Simulation summary

Ti2VN3 (space group I4/mmm), Co substituting for V, 1 in 5 / PBEsol / N(E) within ~0.4 eV of E_F 0.559 states/eV per atom
L12 Zn3Nb (space group Pm-3m, #221) / LDA / N(E) within ~0.4 eV of E_F 0.352 states/eV per atom
In2Li (space group P-3m1, #164), gallium substitutional on lithium, doped with 25% gallium / PBE (remark: doubtful: the k-mesh, or the interpolation on it, may be too coarse) / N(E) within ~0.4 eV of E_F 0.434 states/eV per atom
Mo3CP2 (space group R32, #155) / PBEsol / N(E) within ~0.4 eV of E_F 0.430 states/eV per atom
rock-salt ZrC (space group Fm-3m, #225) / PBE / N(E) within ~0.4 eV of E_F 0.163 states/eV per atom / Voigt–Reuss–Hill shear modulus 161.9 GPa / modulus of elasticity (Hill average) 391.1 GPa / single-crystal elastic constant C11 458.8 GPa / single-crystal elastic constant C12 105.5 GPa / single-crystal elastic constant C44 152.7 GPa [measured: shear modulus = 168 GPa (average shear modulus), Young's modulus = 402 GPa (before irradiation), C11 = 472 GPa (rock salt, single crystal), C12 = 98.7 GPa (rock salt, single crystal), C44 = 160 GPa (rock salt (B1))]
Bi2Te (space group P-3m1, #164), antimony substitutional on bismuth (site 3 of 4), 1-in-24 replacement / PBE (remark: doubtful) / N(E) within ~0.4 eV of E_F 0.520 states/eV per atom
SnSi5 (space group P-3m1, #164), neutral vacant silicon site (site 1 of 5), supercell of 36 atoms / vdW-DF-C09 / N(E) within ~0.4 eV of E_F 0.155 states/eV per atom
pyrite-type PdSe2, rhodium substitutional on palladium, 1-in-8 replacement / r2SCAN / N(E) within ~0.4 eV of E_F 0.539 states/eV per atom
PbSrGe2O6 (space group P4/mmm, #123) / revTPSS (remark: doubtful) / N(E) within ~0.4 eV of E_F 0.013 states/eV per atom
Ta3NbSi4C8 (space group I-4m2), neutral Si vacancy, 32-atom cell / WC / N(E) within ~0.4 eV of E_F 0.358 states/eV per atom
NbAsP (space group C2/m, #12), neutral phosphorus-on-arsenic antisite, supercell of 36 atoms / r2SCAN / N(E) within ~0.4 eV of E_F 0.133 states/eV per atom
HfTe2 (space group P-3m1), In substituting for Hf, 1 in 9 / r²SCAN+rVV10 / N(E) within ~0.4 eV of E_F 0.250 states/eV per atom